First-principles data

DFT-HSE06 predicts that a substitutional Si impurity at the O site in rock-salt BaO (3.7% Si doping) has a net spin magnetic moment per cell of 2 Bohr magnetons and a largest single-site spin moment (m_max) of 0.463 Bohr magnetons.
DFT-PBEsol gives a neutral Cl vacancy in YH2Cl (No. 191) (32-atom supercell) (remark: doubtful) a net spin magnetic moment per cell of 0.077 Bohr magnetons and a largest single-site spin moment (m_max) of 0.007 Bohr magnetons.
DFT-r2SCAN predicts that a neutral N interstitial in LaZrNO2 (No. 62) (40-atom supercell) has a net spin magnetic moment per cell of 1 Bohr magnetons and a largest single-site spin moment (m_max) of 0.228 Bohr magnetons.
PBEsol+U gives Tc substituting for Mn in a sheet of Mn2NiO8 (1 in 6) a net spin magnetic moment per cell of 6 Bohr magnetons and a largest single-site spin moment (m_max) of 1.586 Bohr magnetons.